| Compound | System | Theory | Remark | Result |
|---|---|---|---|---|
| bare Ru(0001) | bis(ethylcyclopentadienyl)ruthenium adsorbed on a full inhibitor layer of 1-octanethiol (bound by OctSH → C8H17S* + ½ H2; 5.7 per nm²), less one molecule per cell,, 1.57 nm² cell, gas at 10 Pa | transition-state theory on rev-vdW-DF2//r²SCAN+rVV10 | not checked against measurements; the reference layer relaxed to a lower form; with estimated vibrations | log10(θ) at adsorption-desorption equilibrium for the intact molecule, 250 °C, reactions ignored -10.5 |
| Si(100)-2×1 fully covered by H–Si–Si–OH dimers with the same orientation along the row | reaction Ru(tmm)(CO)3 → Ru(tmm)(CO)2* + CO (Ru(tmm)(CO)3 = tricarbonyl(trimethylenemethane)ruthenium), slab cell with a surface area of 1.18 nm² | rev-vdW-DF2//r²SCAN+rVV10 | r2SCAN+rVV10 missed its lab check on barriers | E_TS − E_IS, with the adsorbed state as initial state (IS) 1.68 eV; transition-state energy referenced to the reactants at infinite separation 1.17 eV |
| Ru(0001) surface covered by disordered RuO2 with 3.8 OH/nm² (Ru native-oxide model) | reaction O-H* + Hf(NMe2)4 → O-Hf(NMe2)3* + HNMe2 (Hf(NMe2)4 = tetrakis(dimethylamido)hafnium) at a full inhibitor layer of pyridine (bound by pyridine → pyridine*; 1.9 per nm²), 1.57 nm² surface unit cell, gas-phase pressure of 10 Pa | transition-state theory on r²SCAN+rVV10 | not checked against measurements; one patch of a glass that a learned potential made; the reference layer relaxed to a lower form; with estimated vibrations | activation energy for reaction out of the adsorbed state from the Arrhenius equation at 250 °C 0.02 eV; log10 of the pre-exponential factor for the reaction from the adsorbed state in s⁻¹ at 250 °C 13.1; log10 of the forward rate constant from the adsorbed state (s⁻¹) at 250 °C 12.9; lg(k_rev/s⁻¹), T = 250 °C 4.8; log10 of the reaction probability at 250 °C 0.0 |
| 0.50 ML O/Mo(110) in the (2×1) phase (3-fold hollow sites) | reaction Hf(NMe2)4 → C8H23HfN4* + H* (by C-H scission, on the surface's metal atoms; Hf(NMe2)4 = tetrakis(dimethylamido)hafnium) at a full inhibitor layer of butanethiol (bound by BuSH → C4H9S* + ½ H2; 5.0 per nm²), less one molecule per cell,, 1.82 nm² surface unit cell, gas-phase pressure of 10 Pa | transition-state theory on r²SCAN+rVV10 | not checked against measurements; an unconfirmed saddle; the inhibitors move aside, over an unknown barrier; the reference layer relaxed to a lower form; with estimated vibrations | activation energy for reaction out of the adsorbed state from the Arrhenius equation at 250 °C 1.49 eV; log10 of the pre-exponential factor for the reaction from the adsorbed state in s⁻¹ at 250 °C 7.8; log10 of the forward rate constant from the adsorbed state (s⁻¹) at 250 °C -6.6; log10 of the reaction probability at 250 °C -19.9 |
| bare Ir(111) | MoF6 adsorbed, 1.02 nm² cell | transition-state theory on optB88-vdW//r²SCAN+rVV10 | not checked against measurements; the adsorbed molecule has a nearly broken bond | base-10 logarithm of the rate constant for desorption of the intact molecule in s⁻¹ at 150 °C 12.6 |
| clean W(110) | reaction Mo(PhEt)2 → C16H19Mo* + H* (by C-H scission; Mo(PhEt)2 = bis(ethylbenzene)molybdenum) at a full inhibitor layer of aniline (bound by aniline → C6H6N* + ½ H2; 2.7 per nm²), slab cell with a surface area of 1.48 nm² | r²SCAN+rVV10 | - | length of the reacting C–H bond in the transition-state structure 1.40 Å; length of the reacting H–W bond in the transition-state structure 2.68 Å; length of the reacting C–W bond in the transition-state structure 2.49 Å |
| bare Cu(111) | reaction C4H9S* + H2 → Et2S + H* at a full inhibitor layer of diethyl sulfide (bound by Et2S → C4H9S* + ½ H2; 2.7 per nm²), 1.48 nm² cell | r²SCAN+rVV10 | this method missed its lab check on layers' densities and losses | transition-state energy referenced to the reactants at infinite separation 0.47 eV; largest on-path barrier, referenced to a local minimum along the path 0.78 eV; reaction energy from the separated reactants to the adsorbed products -0.98 eV |
| model of the native oxide film on cobalt, wurtzite CoO(0001) with bridging OH at a surface density of 5.7 nm⁻² | reaction O-[C6H11]* + MoCl5 → O-MoCl4* + [C6H11]Cl* at a full inhibitor layer of 3-hexyne (bound by hexyne + H* → C6H11*; 2.8 per nm²), slab cell with a surface area of 1.40 nm² | r²SCAN+rVV10 | not checked against measurements; a higher saddle may lie on the way; an unconfirmed saddle; other bonds change too; the adsorbed precursor is ionized, so this holds only at about one per cell | E_TS − E_IS, with the adsorbed state as initial state (IS) 2.74 eV |
| clean (100) surface of TiN | reaction [C8H17O3P]H* + MoCl5 → [C8H17O3P]MoCl4* + HCl at a full inhibitor layer of octylphosphonic acid (bound by OctPO3H2 → PC8H18O3* + ½ H2; 5.0 per nm²), less one molecule per cell,, slab cell with a surface area of 1.78 nm² | r²SCAN+rVV10 | an unconfirmed saddle | length of the reacting H–Cl bond in the transition-state structure 1.56 Å; length of the reacting Mo–O bond in the transition-state structure 2.38 Å; length of the reacting O–H bond in the transition-state structure 1.16 Å; length of the reacting Mo–Cl bond in the transition-state structure 3.16 Å |
| amorphous Al2O3 with 7.2 OH per 100 Å² of surface | reaction O-H* + GaCl3 → O-GaCl2* + HCl, 1.11 nm² surface unit cell, gas-phase pressure of 10 Pa | transition-state theory on ωB97M-V//r²SCAN+rVV10 | r2SCAN+rVV10 missed its lab check on sticking probabilities; includes a surface proton's move; one patch of a glass that a learned potential made; other bonds change too; the saddle covers only part of the step; the slab has a lower form | log10(net TOF / s⁻¹) at 150 °C, without competing reactions -3.5; log10(net TOF / s⁻¹) at 250 °C, without competing reactions -0.6; log10(net TOF / s⁻¹) at 350 °C, without competing reactions 1.5; log10(net TOF / s⁻¹) at 450 °C, without competing reactions 2.9 |
| clean Co(0001) | reaction HfCpCl3 → HfCl3* + C5H5* (HfCpCl3 = trichloro(cyclopentadienyl)hafnium), slab cell with a surface area of 0.84 nm² | rev-vdW-DF2//r²SCAN+rVV10 | not checked against measurements | reaction energy from the separated reactants to the adsorbed products -2.19 eV |
| bare TiN(100) versus amorphous HfO2 with 6.7 OH per nm² | initial uptake of tetrakis(tert-butoxo)hafnium with no inhibitor, precursor at 10 Pa | transition-state theory on r²SCAN+rVV10 (no better than guessing on published processes) | this method missed its lab check on sticking probabilities; first steps on ideal surfaces, not a film's selectivity; one patch of a glass that a learned potential made; this approach missed its lab check on selectivity; uptake on TiN(100) may be too high | log10 of the uptake rate on TiN(100) over that on HfO2 at 150 °C 0.0; log10 of the uptake rate on TiN(100) over that on HfO2 at 250 °C 0.0; log10 of the uptake rate on TiN(100) over that on HfO2 at 350 °C 0.0 |
| β-Si3N4(0001) slab with surface densities of 6.0 nm⁻² for Cl and 6.0 nm⁻² for NH | reaction Cl* + MoF6 → F* + MoF5Cl, slab cell with a surface area of 1.50 nm² | r²SCAN+rVV10 | - | newly formed F-Si bond length in the product 1.59 Å |
| hydroxylated monoclinic ZrO2(-111), with 4.5 bridging OH per nm² | reaction [C4H10O3P]H* + Hf(NMe2)4 → [C4H10O3P]Hf(NMe2)3* + HNMe2 (Hf(NMe2)4 = tetrakis(dimethylamido)hafnium) at a full inhibitor layer of butylphosphonic acid (bound by BuPO3H2 + OH* → PC4H10O3* + H2O; 4.5 per nm²), less one molecule per cell,, 1.33 nm² cell, gas at 10 Pa | transition-state theory on r²SCAN+rVV10 | not checked against measurements; a chelated product may be lower; the reference layer relaxed to a lower form; the top may be a constrained point on the way into the layer; with estimated vibrations | log10(net TOF / s⁻¹) at 150 °C, without competing reactions 3.8; log10(net TOF / s⁻¹) at 250 °C, without competing reactions 2.5; log10(net TOF / s⁻¹) at 350 °C, without competing reactions 1.5 |
| bare Pt(111) | reaction Hf(NMe2)4 → C8H23HfN4* + H* (by C-H scission; Hf(NMe2)4 = tetrakis(dimethylamido)hafnium) at a full inhibitor layer of pyridine (bound by pyridine → C5H4N* + ½ H2; 4.2 per nm²), 1.67 nm² cell | rev-vdW-DF2//r²SCAN+rVV10 | not checked against measurements; a product has no bond to the surface, and might desorb; the inhibitors move aside, over an unknown barrier | reaction energy from the separated reactants to the adsorbed products 1.03 eV |
| amorphous SiO2 with 4.1 OH per 100 Å² of surface | dicarbonyl(cyclopentadienyl)cobalt adsorbed on a full inhibitor layer of bis(dimethylamino)dimethylsilane (bound by SiMe2(NMe2)2 + H* → SiC4H12N* + C2H7N; 2.1 per nm²), 1.45 nm² surface unit cell, gas-phase pressure of 10 Pa | transition-state theory on rev-vdW-DF2//r²SCAN+rVV10 | not checked against measurements; one patch of a glass that a learned potential made; the slab has a lower form; with estimated vibrations | log10(θ) at adsorption-desorption equilibrium for the intact molecule, 250 °C, reactions ignored -8.2 |